DFT results

neutral complex [Mg(HPO4)(H2O)5] in water, octahedral, singlet, ligand bound by 1 phosphoryl O, protonated at phosphoryl O; ligand, in any protonation state: phosphate by B3LYP-D4/C-PCM with 12 explicit outer waters => Mg–O(ligand phosphoryl) bond distance (mean) 2.052 angstrom, Mg–water bond distance (avg.) 2.119 angstrom, H-bond count with outer waters (solute as donor) 9, number of hydrogen bonds accepted from outer-sphere water molecules 7